| Compound | Symmetry | System | Method | Remark | Result |
|---|---|---|---|---|---|
| CuAlCr4S8 | F-43m, cubic | under 12 GPa | GGA-PBE | - | volume 15.9 Å³ per atom |
| Cs2CuInI6 | Fm-3m, cubic | under 4 GPa | HSE | - | theoretical band gap 0.00 eV |
| MnBiSbS4 | - | ultrathin sheet | GGA-PBE | - | magnetic moment 0.71 μB per atom |
| RuNiAl4 | I4/mmm, tetragonal | ε_biax = -1.5% in the (001) plane | PET-OMat-S (machine-learned potential) | - | energy relative to the unstrained cell 6.206 meV/atom; mean in-plane stress, positive in tension -4.102 GPa |
| BaCaZr2O6 | Fm-3m, cubic | - | GGA-PBEsol | without LO-TO splitting | highest zone-center phonon 835 cm⁻¹ |
| PtCu2 | P-3m1 | +1.5% biaxial strain in the (0001) plane | PET-MAD-S 1.6 (machine-learned potential) | - | volume 13.3 Å³ per atom |
| FeCoNi2 | C2/m, monoclinic | - | GGA-PBE | - | formation energy -0.02 eV per atom |
| Pb3ZrTi2O9 | Cmmm, orthorhombic | under 4 GPa | GGA-PBEsol | - | hole mass (harmonic mean over directions) 0.444 m_e |